Mn on Ga's site in zinc-blende GaAs (space group F-43m) (charge -1, spin 5/2, about Td symmetry, nucleus: As with 3 Ga at 2.42 Å and 1 Mn at 2.51 Å, 2.51 Å from the atom with the most spin, mean of 4 alike) was studied in PBEsol on HSE06 geometries, where its quadrupole coupling eQVzz/h of ⁷⁵As equals -81.1 MHz and its net spin on the atom (in its Voronoi cell) equals 0.038 electrons.